Computed values

* GaSe-type GaTe monolayer on a polar α-In2Se3 monolayer, 1×1 on 1×1 cells, the polar layer strained to fit, as the polar layer's dipole switches from away from GaSe-type GaTe to toward it: rev-vdW-DF2 (remark: not checked against measurements; sensitive to the choice of valence shells) area-normalised change in total energy 2.24 meV/Å²
* ML MoSe2 atop polar ML CuBiP2Se6, 2×2 on 1×1 cells, the polar layer strained to fit, as the polar layer's dipole switches from away from MoSe2 to toward it: rev-vdW-DF2 (remark: not checked against measurements; sensitive to the choice of valence shells) area-normalised change in total energy -1.03 meV/Å²